Computed values

Within r2SCAN+SOC, HfTiGe2 (P21/m) (remark: doubtful: it includes the strain energy of another functional's geometry) is found to have a ΔEf of -0.65 eV atom⁻¹.
Within vdW-DF-cx, NiPtCu6 (Fm-3m) is found to have a ΔEf of -0.03 eV atom⁻¹.
AlCu (Pm-3m) (starting from the P4/mmm structure) was studied in DFT-PBEsol, where its ΔEf equals -0.16 eV atom⁻¹. Experimentally, AlCu (η2, C2/m) has a formation enthalpy of -39.9 kJ/mol.
Within DFT-PBEsol, NiV2O6 (P-1) is found to have a ΔEf of -2.01 eV atom⁻¹.
Ta2WMoSe8 (P3m1) was studied in DFT (LDA) (remark: doubtful: it includes the strain energy of another functional's geometry), where its ΔEf equals -0.74 eV atom⁻¹.
Cd4SSe2Te (C2/m) was studied in DFT-PBEsol, where its ΔEf equals -0.42 eV atom⁻¹.
Ba4SrSn5O15 (P4/mmm) was studied in DFT-PBEsol (remark: doubtful: it includes the strain energy of another functional's geometry), where its ΔEf equals -2.33 eV atom⁻¹.
Pt2GeSi (Pmn2_1) was studied in WC (remark: doubtful: it includes the strain energy of another functional's geometry), where its ΔEf equals -0.60 eV atom⁻¹.
Within PBE+D3(BJ), W3MoSe6Te2 (Pmm2) is found to have a ΔEf of -0.45 eV atom⁻¹.
Within optB88-vdW, Co2IrAg (Pmm2) (remark: doubtful: it includes the strain energy of another functional's geometry) is found to have a ΔEf of 0.38 eV atom⁻¹.
TlBiI4 (Cmmm) was studied in DFT-PBE (remark: doubtful: it includes the strain energy of another functional's geometry), where its ΔEf equals -0.61 eV atom⁻¹.
Within PW91, a nanosheet of InBiSTe2 (remark: doubtful: it includes the strain energy of another functional's geometry) is found to have a ΔEf of -0.26 eV atom⁻¹.